Simulation summary

Formula	Symmetry	Functional	Result
C18H20Ag2N4O6S2	P-1	r2SCAN+rVV10	m*_DOS (electrons) 13 mₑ; 300 K effective density of conduction-band states N_C 1.1e+21 per cm³; energy distance from the lowest conduction band to the next 0.01 eV; m*_DOS,h 21 mₑ; effective DOS N_v (T = 300 K) 2.5e+21 per cm³; valence-band separation E_v1 − E_v2 0.29 eV
C32H20N4	P-1	r2SCAN+rVV10	m*_DOS (electrons) 4.4 mₑ; 300 K effective density of conduction-band states N_C 2.3e+20 per cm³; energy distance from the lowest conduction band to the next 0.57 eV; effective hole mass 2.2 mₑ; m*_DOS,h 3.4 mₑ; effective DOS N_v (T = 300 K) 1.6e+20 per cm³
Ti2(PO4)2(SeO4)	Cc	DFT (r2SCAN)	m*_DOS (electrons) 7.6 mₑ; 300 K effective density of conduction-band states N_C 5.2e+20 per cm³; energy distance from the lowest conduction band to the next 0.00 eV; effective hole mass 5.6 mₑ; m*_DOS,h 6.7 mₑ; effective DOS N_v (T = 300 K) 4.4e+20 per cm³
palladium platinum fluoride (PdPtF6)	P21/c	DFT (r2SCAN)	m*_DOS (electrons) 4.4 mₑ; 300 K effective density of conduction-band states N_C 2.3e+20 per cm³; gap to the next-higher conduction band in the same spin channel 0.00 eV; exchange splitting between the conduction band minima of the two spin channels 0.90 eV; effective hole mass 3.6 mₑ; m*_DOS,h 2.2 mₑ
dicalcium germanide	Fm-3m	DFT (r2SCAN)	m*_DOS (electrons) 0.96 mₑ; 300 K effective density of conduction-band states N_C 2.4e+19 per cm³; energy distance from the lowest conduction band to the next 1.40 eV; effective hole mass 2.1 mₑ; m*_DOS,h 20 mₑ; effective DOS N_v (T = 300 K) 2.2e+21 per cm³
CsAu2PSe4	I222	r2SCAN+rVV10	m*_DOS (electrons) 1.3 mₑ; 300 K effective density of conduction-band states N_C 3.8e+19 per cm³; energy distance from the lowest conduction band to the next 0.99 eV; effective hole mass 0.68 mₑ; m*_DOS,h 0.83 mₑ; effective DOS N_v (T = 300 K) 1.9e+19 per cm³
barium lanthanum uranium arsenide (Ba3La2UAs6)	C2/m	r2SCAN+rVV10	m*_DOS (electrons) 12 mₑ; 300 K effective density of conduction-band states N_C 1.1e+21 per cm³; energy distance from the lowest conduction band to the next 0.13 eV; effective hole mass 1.3 mₑ; m*_DOS,h 2.7 mₑ; effective DOS N_v (T = 300 K) 1.1e+20 per cm³
AlSe	R3m	r2SCAN+rVV10	m*_DOS (electrons) 1.3 mₑ; 300 K effective density of conduction-band states N_C 3.6e+19 per cm³; energy distance from the lowest conduction band to the next 1.32 eV; effective hole mass 0.55 mₑ; m*_DOS,h 1.5 mₑ; effective DOS N_v (T = 300 K) 4.6e+19 per cm³
potassium tin oxide (K2SnO2)	P212121	DFT (r2SCAN)	m*_DOS (electrons) 2.0 mₑ; 300 K effective density of conduction-band states N_C 7.1e+19 per cm³; energy distance from the lowest conduction band to the next 0.00 eV; effective hole mass 2.2 mₑ; m*_DOS,h 2.1 mₑ; effective DOS N_v (T = 300 K) 7.5e+19 per cm³
potassium mercury tin sulfide (K2HgSnS4)	C2	r2SCAN+rVV10	m*_DOS (electrons) 0.40 mₑ; 300 K effective density of conduction-band states N_C 6.4e+18 per cm³; energy distance from the lowest conduction band to the next 1.15 eV; effective hole mass 1.6 mₑ; m*_DOS,h 1.6 mₑ; effective DOS N_v (T = 300 K) 5.1e+19 per cm³
C12H9Cl3N2Sn	P-1	r2SCAN+rVV10	m*_DOS (electrons) 8.8 mₑ; 300 K effective density of conduction-band states N_C 6.6e+20 per cm³; energy distance from the lowest conduction band to the next 0.06 eV; effective hole mass 3.6 mₑ; m*_DOS,h 4.6 mₑ; effective DOS N_v (T = 300 K) 2.4e+20 per cm³
Fr3Mn2Cl7	I4/mmm	r2SCAN+U+rVV10	m*_DOS (electrons) 0.43 mₑ; 300 K effective density of conduction-band states N_C 7e+18 per cm³; gap to the next-higher conduction band in the same spin channel 0.10 eV; effective hole mass 6.9 mₑ; m*_DOS,h 9.0 mₑ; effective DOS N_v (T = 300 K) 6.8e+20 per cm³
Sb2Se2BrCl	P3m1	r2SCAN+rVV10	m*_DOS (electrons) 0.42 mₑ; 300 K effective density of conduction-band states N_C 6.7e+18 per cm³; energy distance from the lowest conduction band to the next 0.28 eV; effective hole mass 1.0 mₑ; m*_DOS,h 2.1 mₑ; effective DOS N_v (T = 300 K) 7.6e+19 per cm³
NaYSe2	R-3m	r2SCAN+rVV10	m*_DOS (electrons) 1.4 mₑ; 300 K effective density of conduction-band states N_C 3.9e+19 per cm³; energy distance from the lowest conduction band to the next 2.29 eV; effective hole mass 0.82 mₑ; m*_DOS,h 1.6 mₑ; effective DOS N_v (T = 300 K) 4.9e+19 per cm³
AmZrO3	Pnma	DFT (r2SCAN)	m*_DOS (electrons) 1.1 mₑ; 300 K effective density of conduction-band states N_C 2.9e+19 per cm³; gap to the next-higher conduction band in the same spin channel 0.00 eV; effective hole mass 12 mₑ; m*_DOS,h 13 mₑ; effective DOS N_v (T = 300 K) 1.2e+21 per cm³
ZnV3O(PO4)3	P21	r2SCAN+U	m*_DOS (electrons) 5.9 mₑ; 300 K effective density of conduction-band states N_C 3.6e+20 per cm³; gap to the next-higher conduction band in the same spin channel 0.32 eV; exchange splitting between the conduction band minima of the two spin channels 1.22 eV; effective hole mass 14 mₑ; m*_DOS,h 7.6 mₑ